First-principles data

crystal & theory & remark & bond dissociation enthalpy, ΔH_298 [kJ mol⁻¹] \\
\hline
gas-phase reaction Y(MeCp)3 → Y(MeCp)2 + MeCp & ωB97M(2)//PBE0-D3(BJ) & not checked against measurements & 393.2 \\